DFT results

Q: What does r²SCAN give for Fe1 Ta1 Ti2 (I4/mmm)?
A: The density of electronic states g(E) within roughly 0.4 eV on either side of the Fermi level is 1.016 states/eV per atom, the near-E_F spin polarization is -2.30 % and the maximum site-projected spin moment is 1.399 μ_B.

Q: What does r²SCAN+D3(BJ) give for rhenium replacing tungsten in wolframite-type MgWO₄ (P2/c) (site fraction 1/4)?
A: The cell spin magnetic moment is 1 μ_B.

Q: What does HSE give for the Hg4 Se2 Te3 Zn1 (11-20) surface (R3m) (4.4 Å thick film)?
A: The CBM depth below vacuum is 3.58 eV.

Q: What does GGA-PBEsol give for In3 S2 Se1 Te1 (P-1)?
A: The formation energy is -0.45 eV per atom.

Q: What does rSCAN give for the Pb5 S1 Te4 (11-20) surface (R-3m) (9.0 Å thick film)?
A: The ionization potential (IP) is 4.96 eV.

Q: What does r²SCAN+D3(BJ)-ATM give for the Cd2 Te3 Zn1 (010) surface (Cc) (13.5 Å thick film)?
A: The CBM depth below vacuum is 3.76 eV.

Q: What does DFT-LDA give for the (10-10) surface of CoGa2Al6 (P-62m) (5.9 Å film)?
A: The vacuum work function is 4.56 eV.

Task: estimate the WC result for the (100) surface of MgZn2Te3 (I-4m2) (6.5 Å film).
Answer: theoretical band gap 1.78 eV

Task: estimate the DFT-LDA result for UPt3 (P63/mmc).
Answer: density of electronic states g(E) within roughly 0.2 eV on either side of the Fermi level 1.812 states/eV per atom, near-E_F spin polarization 64.78 % and maximum site-projected spin moment 0.950 μ_B
In experiments on it, the ordered moment is 0.02 μB (single crystal, for U, approximate, neutron diffraction).

Task: estimate the HSE result for a neutral oxygen vacancy (site 1 of 4) in Mg1 O10 P2 V2 (C2/m) (relative to the pure elements, supercell of 30 atoms) (remark: doubtful: it includes the strain energy of another functional's geometry).
Answer: energy of formation 3.58 eV

Task: estimate the HSE12s result for a neutral Zr vacancy in MgZrCo (Cmcm) (36-atom cell).
Answer: density of electronic states g(E) within roughly 0.4 eV on either side of the Fermi level 0.475 states/eV per atom, near-E_F spin polarization -1.36 % and maximum site-projected spin moment 1.904 μ_B

Q: What does GGA-PBEsol give for the (100) surface of CaCuSn (P4/nmm) (11.1 Å film)?
A: The vacuum work function is 3.62 eV.

Task: estimate the r²SCAN result for C1 Cu4 Se7 Sn2 Zn2 (Cm) (mid pair).
Answer: a 23.87 Å, lattice constant b 7.792 Å, unit-cell edge length c 7.830 Å and d_min(C–C) 5.523 Å

Q: What does r²SCAN0 give for a neutral arsenic vacancy (site 1 of 2) in Al2 As3 Ga2 P1 (Amm2) (32-site supercell) (remark: doubtful: the run may have ended in a false, metastable or unconverged electronic or spin state)?
A: The theoretical largest eigenvalue gap in the neighborhood of the Fermi level is 0.632 eV, the cell spin magnetic moment is 0.000 μ_B and the maximum site-projected spin moment is 0.000 μ_B.

Task: estimate the r²SCAN result for a neutral As vacancy (4-fold site) in CsMg2Cd2As3 (Pmmm) (32-atom cell).
Answer: average outward breathing displacement of the defect's nearest neighbours -0.122 Å and max. displacement of host atoms 0.349 Å

Task: estimate the PBEsol+DMFT result for NbFe3Ga2 (P-3m1).
Answer: maximum dynamically screened moment of a d shell in the paramagnetic state 0.670 μ_B, largest instantaneous d-electron local moment 1.819 μ_B and quasiparticle mass enhancement 1.659